* ordered AlP<sub>0.5</sub>As<sub>0.5</sub> (Pm, #6): revPBE hole mass (harmonic mean over directions) 0.302 m_e